## BaAu2GaAl [Cmme], Cd substituting for Au (4-fold site), 1 in 12
DFT (PBEsol) results
average DOS within approximately ±0.4 eV of the Fermi level: 0.550 states/eV per atom

## In3Ir2Ti3 [P-62m], (10-10) surface, slab thickness = 19.0 Å
HSE06 hybrid DFT results
average DOS within approximately ±0.2 eV of the Fermi level: 0.341 states/eV per atom

## thallium oxychloride, iodine dopant on a chlorine site in a sheet, site fraction 1/8
DFT (PBEsol) results
ΔE_sub: 0.38 eV

## Sn3MoS4Te4 [Cm], bismuth dopant on a tellurium site (4-fold site), site fraction 1/8
MACE-MPA-0 (machine-learned potential) results
ΔE_sub: 0.38 eV